DFT results

- gaseous SCl, name: sulfur monochloride: ωB97X-D3(BJ) internuclear separation R(S–Cl) 1.970 angstrom